r²SCAN shifted to the HSE06 gap + SOC predicts that Ag2Bi2Al2S3Cl8 (space group P-62c) has a n_∞ of 2.13, a high-frequency relative permittivity of 4.55, a refractive index n (λ = 589 nm) of 2.37, a birefringence in the long-wavelength limit of 0.126, a birefringence (λ = 589 nm) of 0.347 and a direct absorption onset at α = 1 μm⁻¹ of 2.10 eV.

r²SCAN+rVV10 shifted to the HSE06 gap gives C5H12ClNO (space group P21/c) a n_∞ of 1.62, a high-frequency relative permittivity of 2.63, a refractive index n (λ = 589 nm) of 1.63, a birefringence in the long-wavelength limit of 0.031, a birefringence (λ = 589 nm) of 0.032 and a ν_d of 66.

r²SCAN shifted to the HSE06 gap gives CuYCaTeS₂ (space group Cmcm) a n_∞ of 2.56, a high-frequency relative permittivity of 6.55, a refractive index n (λ = 589 nm) of 2.78, a birefringence in the long-wavelength limit of 0.066, a birefringence (λ = 589 nm) of 0.087 and a direct absorption onset at α = 1 μm⁻¹ of 2.52 eV.

r²SCAN shifted to the HSE06 gap predicts that BaSiP₂O₈ (space group R-3m) has a n_∞ of 1.62, a high-frequency relative permittivity of 2.64, a refractive index n (λ = 589 nm) of 1.63, a birefringence in the long-wavelength limit of 0.019, a birefringence (λ = 589 nm) of 0.020 and a ν_d of 80.

r²SCAN+U shifted to the HSE06 gap gives the potassium vanadium fluoride K₄VF₆ (space group R-3c) a n_∞ of 1.44, a high-frequency relative permittivity of 2.08, a refractive index n (λ = 589 nm) of 1.45, a birefringence in the long-wavelength limit of 0.009, a birefringence (λ = 589 nm) of 0.011 and a ν_d of 78.

r²SCAN shifted to the HSE06 gap + SOC predicts that PbCs₂GeBr₆ (space group Fm-3m) has a n_∞ of 2.42, a high-frequency relative permittivity of 5.85, a refractive index n (λ = 589 nm) of 2.76, a direct absorption onset at α = 1 μm⁻¹ of 0.86 eV, a calculated energy difference ΔE (absorption onset minus band gap) of 0.14 eV and a direct absorption onset at α = 10 μm⁻¹ of 2.12 eV.

r²SCAN shifted to the HSE06 gap gives CaMgTi2O6 (space group C2/c) a n_∞ of 1.91, a high-frequency relative permittivity of 3.65, a refractive index n (λ = 589 nm) of 1.95, a birefringence in the long-wavelength limit of 0.115, a birefringence (λ = 589 nm) of 0.122 and a ν_d of 37.

r²SCAN shifted to the HSE06 gap predicts that Ho4N2S3 (space group C2/m) has a n_∞ of 2.40, a high-frequency relative permittivity of 5.78, a refractive index n (λ = 589 nm) of 2.54, a birefringence in the long-wavelength limit of 0.050, a birefringence (λ = 589 nm) of 0.065 and a direct absorption onset at α = 1 μm⁻¹ of 3.25 eV.

r²SCAN shifted to the HSE06 gap + SOC gives Pb(OH)Cl (space group Pnma) a n_∞ of 2.09, a high-frequency relative permittivity of 4.36, a refractive index n (λ = 589 nm) of 2.16, a birefringence in the long-wavelength limit of 0.056, a birefringence (λ = 589 nm) of 0.069 and a ν_d of 19.

r²SCAN shifted to the HSE06 gap gives the magnesium zinc oxide Mg₃ZnO₄ (space group Cm) a n_∞ of 1.70, a high-frequency relative permittivity of 2.88, a refractive index n (λ = 589 nm) of 1.73, a birefringence in the long-wavelength limit of 0.013, a birefringence (λ = 589 nm) of 0.015 and a ν_d of 36.

r²SCAN+U+rVV10 shifted to the HSE06 gap predicts that the manganese chromium chloride MnCrCl₆ (space group C2) has a n_∞ of 2.11, a high-frequency relative permittivity of 4.46, a refractive index n (λ = 589 nm) of 2.47, a birefringence in the long-wavelength limit of 0.193, a birefringence (λ = 589 nm) of 0.440 and a direct absorption onset at α = 1 μm⁻¹ of 1.64 eV.

r²SCAN+U+rVV10 shifted to the HSE06 gap gives the cesium potassium molybdenum bromide CsKMoBr₆ (space group P312) a n_∞ of 1.88, a high-frequency relative permittivity of 3.54, a refractive index n (λ = 589 nm) of 2.05, a birefringence in the long-wavelength limit of 0.016, a birefringence (λ = 589 nm) of 0.900 and a direct absorption onset at α = 1 μm⁻¹ of 1.58 eV.

r²SCAN+rVV10 shifted to the HSE06 gap gives WSeS (space group P-3m1) a n_∞ of 3.41, a high-frequency relative permittivity of 11.6, a refractive index n (λ = 589 nm) of 4.13, a birefringence in the long-wavelength limit of 0.699, a birefringence (λ = 589 nm) of 1.380 and a direct absorption onset at α = 1 μm⁻¹ of 1.95 eV.

r²SCAN shifted to the HSE06 gap predicts that LiLuC₂N₄ (space group Pbcn) has a n_∞ of 1.95, a high-frequency relative permittivity of 3.81, a refractive index n (λ = 589 nm) of 2.00, a birefringence in the long-wavelength limit of 0.658, a birefringence (λ = 589 nm) of 0.715 and a ν_d of 29.

r²SCAN shifted to the HSE06 gap predicts that AgYSiS₄ (space group P2₁/m) has a n_∞ of 2.35, a high-frequency relative permittivity of 5.53, a refractive index n (λ = 589 nm) of 2.46, a birefringence in the long-wavelength limit of 0.111, a birefringence (λ = 589 nm) of 0.114 and a ν_d of 16.

r²SCAN shifted to the HSE06 gap gives the lithium barium bismuth oxide LiBa₄Bi₃O₁₂ (space group Im-3m) a n_∞ of 2.14, a high-frequency relative permittivity of 4.59, a refractive index n (λ = 589 nm) of 2.31, a direct absorption onset at α = 1 μm⁻¹ of 2.33 eV, a calculated energy difference ΔE (absorption onset minus band gap) of 0.40 eV and a direct absorption onset at α = 10 μm⁻¹ of 3.24 eV.

r²SCAN+rVV10 shifted to the HSE06 gap gives the cesium cerium actinium sulfide Cs₂CeAcS₄ (space group P2/m) a n_∞ of 1.97, a high-frequency relative permittivity of 3.87, a refractive index n (λ = 589 nm) of 2.01, a birefringence in the long-wavelength limit of 0.059, a birefringence (λ = 589 nm) of 0.068 and a ν_d of 28.

r²SCAN+rVV10 shifted to the HSE06 gap gives Re₄Xe₃O₁₀F₁₄ (space group P-1) a n_∞ of 1.87, a high-frequency relative permittivity of 3.51, a refractive index n (λ = 589 nm) of 1.93, a birefringence in the long-wavelength limit of 0.349, a birefringence (λ = 589 nm) of 0.411 and a ν_d of 19.

r²SCAN+rVV10 shifted to the HSE06 gap predicts that CsRb3Ag2As2 (space group Pm) has a n_∞ of 2.55, a high-frequency relative permittivity of 6.52, a refractive index n (λ = 589 nm) of 3.21, a birefringence in the long-wavelength limit of 0.361, a birefringence (λ = 589 nm) of 0.860 and a direct absorption onset at α = 1 μm⁻¹ of 2.04 eV.

r²SCAN+rVV10 shifted to the HSE06 gap predicts that AcOI (space group P4/nmm) has a n_∞ of 2.09, a high-frequency relative permittivity of 4.35, a refractive index n (λ = 589 nm) of 2.14, a birefringence in the long-wavelength limit of 0.052, a birefringence (λ = 589 nm) of 0.056 and a ν_d of 29.

r²SCAN shifted to the HSE06 gap gives LiIrF6 (space group R-3) a n_∞ of 1.76, a high-frequency relative permittivity of 3.09, a refractive index n (λ = 589 nm) of 1.55, a birefringence in the long-wavelength limit of 0.055, a birefringence (λ = 589 nm) of 0.486 and a direct absorption onset at α = 1 μm⁻¹ of 1.93 eV.

r²SCAN shifted to the HSE06 gap predicts that the rubidium lithium zirconium sulfide Rb₂Li₂ZrS₄ (space group C2/m) has a n_∞ of 2.22, a high-frequency relative permittivity of 4.94, a refractive index n (λ = 589 nm) of 2.41, a birefringence in the long-wavelength limit of 0.144, a birefringence (λ = 589 nm) of 0.252 and a direct absorption onset at α = 1 μm⁻¹ of 2.36 eV.

r²SCAN+U+rVV10 shifted to the HSE06 gap gives C₄H₈K₂N₄NiO₁₀ (space group P2₁/c) a n_∞ of 1.73, a high-frequency relative permittivity of 2.98, a refractive index n (λ = 589 nm) of 1.76, a birefringence in the long-wavelength limit of 0.307, a birefringence (λ = 589 nm) of 0.346 and a ν_d of 26.

r²SCAN+U shifted to the HSE06 gap gives the calcium nickel oxide Ca₆Ni₅O₁₅ (space group P2₁) a n_∞ of 2.32, a high-frequency relative permittivity of 5.39, a refractive index n (λ = 589 nm) of 2.51, a birefringence in the long-wavelength limit of 0.235, a birefringence (λ = 589 nm) of 0.288 and a direct absorption onset at α = 1 μm⁻¹ of 2.53 eV.

r²SCAN+rVV10 shifted to the HSE06 gap predicts that the thallium chromium titanium selenide Tl₂Cr₂TiSe₆ (space group C2/m) has a n_∞ of 3.51, a high-frequency relative permittivity of 12.3, a refractive index n (λ = 589 nm) of 3.68, a birefringence in the long-wavelength limit of 0.167, a birefringence (λ = 589 nm) of 0.374 and a direct absorption onset at α = 1 μm⁻¹ of 1.05 eV.

r²SCAN+U shifted to the HSE06 gap gives the lanthanum aluminum chromium oxide La₂AlCrO₆ (space group C2/m) a n_∞ of 2.09, a high-frequency relative permittivity of 4.37, a refractive index n (λ = 589 nm) of 2.13, a birefringence in the long-wavelength limit of 0.029, a birefringence (λ = 589 nm) of 0.031 and a ν_d of 41.

r²SCAN shifted to the HSE06 gap predicts that Ti3O3N2 (space group Cm) has a n_∞ of 2.64, a high-frequency relative permittivity of 6.98, a refractive index n (λ = 589 nm) of 2.84, a birefringence in the long-wavelength limit of 0.307, a birefringence (λ = 589 nm) of 0.442 and a ν_d of 9.5.

r²SCAN+rVV10 shifted to the HSE06 gap predicts that ZnCa₂SbAs (space group P2₁/m) has a n_∞ of 3.10, a high-frequency relative permittivity of 9.63, a refractive index n (λ = 589 nm) of 4.22, a birefringence in the long-wavelength limit of 0.406, a birefringence (λ = 589 nm) of 0.745 and a direct absorption onset at α = 1 μm⁻¹ of 1.85 eV.

r²SCAN shifted to the HSE06 gap + SOC predicts that the potassium sodium iodide KNaI₂ (space group R-3m) has a n_∞ of 1.79, a high-frequency relative permittivity of 3.19, a refractive index n (λ = 589 nm) of 1.83, a birefringence in the long-wavelength limit of 0.003, a birefringence (λ = 589 nm) of 0.004 and a ν_d of 25.

r²SCAN shifted to the HSE06 gap + SOC predicts that the magnesium mercury telluride MgHgTe₂ (space group R3m) has a n_∞ of 2.86, a high-frequency relative permittivity of 8.19, a refractive index n (λ = 589 nm) of 2.94, a birefringence in the long-wavelength limit of 0.160, a birefringence (λ = 589 nm) of 0.108 and a direct absorption onset at α = 1 μm⁻¹ of 0.79 eV.

r²SCAN+rVV10 shifted to the HSE06 gap predicts that the cesium uranium tantalum sulfide CsUTaS₆ (space group P312) has a n_∞ of 2.54, a high-frequency relative permittivity of 6.45, a refractive index n (λ = 589 nm) of 3.20, a birefringence in the long-wavelength limit of 0.377, a birefringence (λ = 589 nm) of 0.633 and a direct absorption onset at α = 1 μm⁻¹ of 2.09 eV.

r²SCAN+rVV10 shifted to the HSE06 gap predicts that C₄H₁₆N₂O₈S₂Zn (space group C2/m) has a n_∞ of 1.54, a high-frequency relative permittivity of 2.36, a refractive index n (λ = 589 nm) of 1.55, a birefringence in the long-wavelength limit of 0.014, a birefringence (λ = 589 nm) of 0.014 and a ν_d of 81.